First-principles data

GeLiLuPd (F-43m)
functional: MS1
E_form: -0.8 eV per atom

C2O6S2Sb2 (C2/c), pressurized to 6 GPa
functional: LDA
theoretical energy band gap: 1.6 eV

HgKSbSr (P-43m)
functional: HSE06
remark: doubtful: it includes the strain energy of another functional's geometry
E_form: -0.7 eV per atom

SrCdTi2N4 (P4mm)
functional: MACE-MPA-0+D3(BJ) (machine-learned potential)
E_form: -1.1 eV per atom

MgPd4Sb3Sr2 (P-4m2)
functional: PET-MAD-S 1.6 (machine-learned potential)
E_form: -0.9 eV per atom

CsAlSe2 (Immm), at 8 GPa
functional: revTPSS
volume per atom: 26 Å3/atom

Al3Cu12Ti (Fmm2), +1% [100] uniaxial strain
functional: EAM (force field)
remark: doubtful: it relaxed to a cell whose proportions differ from the given one's by over 8%
elastic strain energy: 0.490 meV per atom
uniaxial stress (tension positive): 1.185 GPa

Al2HfMgO6 (P-3m1)
functional: RPA@r²SCAN
E_form: -3.2 eV per atom